Simulation summary

| formula | space group | method | remark | energy of mixing from ZnSnO3 and CdSnO3 in the R3c structure [meV/atom] |
|---|---|---|---|---|
| rhombohedral CdO₆Sn₂Zn | R3, rhombohedral | HSE | doubtful: it includes the strain energy of another functional's geometry | 13.95 |